First-principles data

Formula  Case  Functional  Remark  Average back-bond ICOHP to Ge before surface modification (bonds that stay intact, surface Ge that receives 1 added F) [eV]  Mean ICOHP per intact Ge–Ge back bond in the modified surface, surface Ge carrying 1 added F [eV]
partially F-substituted Ge(100)-(2×1):Cl (one Cl per dimer atom, 4.7 Cl nm⁻² exchanged for F)  cell area 1.28 nm²  r2SCAN+rVV10  from a provisional projection  -4.98  -5.12